Calculations on stannite copper cadmium tin selenide with r²SCAN, harmonic yield an RMS displacement of Sn along one axis at 298 K (r2SCAN) of 0.103 Å.